Formula, Case, Theory, Remark, Transition level above valence band of β-Ga2O3 (+1/0) [eV], Transition level below conduction band of β-Ga2O3 (+1/0) [eV], Transition level above valence band of amorphous Al2O3 (+1/0) [eV], Transition level below conduction band of amorphous Al2O3 (+1/0) [eV]
oxygen vacancy close to the interface between amorphous Al2O3 and (-201) β-Ga2O3, "1.1 Å into β-Ga2O3 from interface 1, site bonded to 3 Ga", HSE, one site in one model; a metastable level; this method missed its lab check, 1.99, 2.21, 1.30, 4.14